Computed values

optB86b-vdW on r²SCAN geometries predicts that dissolved Ta in Nb2N (P-31m) (rich limits set by the pure elements or spontaneous vacancies, ignoring other compounds) (remark: the same calculation in r2SCAN missed its lab check) has a Q (V_Nb mechanism, equilibrium, Nb-rich, from the most stable site) of 6.45 eV and a Q (V_Nb mechanism, equilibrium, N-rich, from the most stable site) of 4.87 eV.